Simulation summary

Crystal & Case & Theory & Remark & O 1s binding energy shift in the initial-state approximation, relative to the O mean in the pristine film [eV] & Initial-state O 1s core-level binding energy shift relative to the same atom in the defect-free structure [eV] \\
\hline
amorphous InGaZnO4 & O atom (bonded to 1 In and 2 Ga; 3.76 Å from the defect) at an O vacancy (charge +2; the missing O was bonded to 2 In and 2 Zn; nearest metals Zn at 2.0 Å, In at 2.2 Å, In at 2.5 Å, Zn at 2.6 Å and Ga at 3.1 Å) & r²SCAN & not checked against measurements; a learned potential made the glass; includes a lasting rearrangement of the glass; without the cell's charged background, about 0.2 eV higher per unit of positive charge; with the core hole its sign may differ & -0.18 & -0.40 \\